Calculated properties

compound, system, functional, remark, result
non-crystalline SiO2 with 4.1 surface OH groups per square nanometer, "reaction O-H* + RuO4 → O-RuO3(OH)* at a full inhibitor layer of benzotriazole (bound by benzotriazole + OH* → C6H4N3* + H2O; 2.1 per nm²), less one molecule per cell,, surface cell area 1.45 nm²", rev-vdW-DF2//r²SCAN+rVV10, not checked against measurements; one patch of a glass that a learned potential made; the reference layer relaxed to a lower form; the slab has a lower form, "transition-state energy referenced to the reactants at infinite separation 0.86 eV; ETS − EIS, with the adsorbed state as initial state (IS) 1.25 eV; ΔETS = ETS(with inhibitor) − ETS(without inhibitor), best site on each surface 0.15 eV; energy of the adsorbed products relative to the separated reactants 0.68 eV"
amorphous Si3N4 with 4.3 NH2 and 4.3 NH per nm², "reaction Mo(CO)6 → Mo(CO)5* + CO at a full inhibitor layer of acetic acid (bound by AcOH + NH2* → C2H3O2* + NH3; 4.3 per nm²), 1.16 nm² cell", ωB97M-V//r²SCAN+rVV10, not checked against measurements; its edge-sharing tetrahedra may be unusually reactive; one patch of a glass that a learned potential made; the slab has a lower form, "transition-state energy referenced to the reactants at infinite separation 1.12 eV; ETS − EIS, with the adsorbed state as initial state (IS) 1.80 eV; ΔETS = ETS(with inhibitor) − ETS(without inhibitor), best site on each surface 0.55 eV; energy of the adsorbed products relative to the separated reactants 0.45 eV; net reaction energy with reactants and products at infinite separation 0.63 eV"
clean Ru(0001) surface, "reaction [C6H13S]* + Ru(EtCp)2 → EtCp* + [C6H13S]Ru(EtCp) (Ru(EtCp)2 = bis(ethylcyclopentadienyl)ruthenium) at a full inhibitor layer of hexanethiol (bound by HexSH → C6H13S* + ½ H2; 5.7 per nm²), surface cell area 1.57 nm²", rev-vdW-DF2//r²SCAN+rVV10, "not checked against measurements; an inhibitor lifts off the surface, over an unknown barrier; from a constrained structure, not a true saddle", "transition-state energy referenced to the reactants at infinite separation 6.89 eV; ETS − EIS, with the adsorbed state as initial state (IS) 7.25 eV"